With PBEsol on HSE06 geometries, we obtain for the (In(Hf)–Cu(i)) defect complex in monoclinic HfO2 (defect charge +1, electron spin 1/2, point symmetry ~C1) a net spin magnetization summed over all Cu sites of 0.52 electrons, a net spin magnetization summed over all Hf sites of 0.00 electrons, a net spin magnetization summed over all In sites of 0.00 electrons and a net spin magnetization summed over all O sites of 0.48 electrons.